{"formula": "amorphous-phase Ga2O3", "case": "O atom (bonded to 3 Ga; 2.89 Å from the defect) at an O vacancy (charge +2; the missing O was bonded to 3 Ga; nearest metals Ga at 1.9 Å, Ga at 2.4 Å, Ga at 2.7 Å, Ga at 3.0 Å and Ga at 3.2 Å)", "xc": "DFT (r2SCAN)", "remark": "such values missed their lab check; a learned potential made the glass", "¹⁷O quadrupolar coupling constant C_Q [MHz]": 6.21, "EFG tensor asymmetry": 0.15}
{"formula": "amorphous 2:3:1 indium-gallium-zinc oxide", "case": "O atom (bonded to 1 In, 1 Ga and 1 Zn; 3.05 Å from the defect) at an O vacancy holding one H (charge -1; as H on metal; the missing O was bonded to 1 In, 2 Ga and 1 Zn; nearest metals Ga at 1.6 Å, Ga at 1.8 Å, Zn at 2.5 Å, In at 2.8 Å and Ga at 3.3 Å)", "xc": "DFT (r2SCAN)", "remark": "such values missed their lab check; a learned potential made the glass; metals trap two of the electrons, and in HSE06 such forms are almost never as stable as charge +1", "¹⁷O quadrupolar coupling constant C_Q [MHz]": 4.61, "EFG tensor asymmetry": 0.51}